First-principles data

Q: What does r2SCAN+D3(BJ)-ATM give for the ordered In$_{0.5}$Ga$_{0.5}$F$_{3}$(11$\bar{2}$0) surface in R$\bar{3}$ (10.3 Å film)?
A: The calculated band gap is 4.2 eV.

Task: estimate the HSE06 result for the Co4 Ga1 Mn3(100) surface in I4/mmm (4.0 Å film).
Answer: calculated band gap 0.0 eV

Task: estimate the PBEsol result for Al1 Ga3 In2 P4 Sb2 in Cm.
Answer: calculated band gap 0.0 eV

Task: estimate the mBEEF result for the Ag1 Ga1 Mg2 Se4(100) surface in I$\bar{4}$2m (6.0 Å film).
Answer: calculated band gap 1.8 eV

Q: What does HSE06 give for a slab model of the (100) surface of Cu3 Se2 Tl1 (about 14 Å thick)?
A: The calculated band gap is 0.8 eV.

Q: What does HSE06 give for Ag2 S3 Si1 in P2$_{1}$/c?
A: The calculated band gap is 2.6 eV.

Task: estimate the HSE06 result for the (100) surface of Cs2GeI4 in I4/mmm (8.7 Å film).
Answer: calculated band gap 1.6 eV

Task: estimate the HSE06 result for the (100) surface of K4H3F in I4/mmm (8.2 Å film).
Answer: calculated band gap 3.8 eV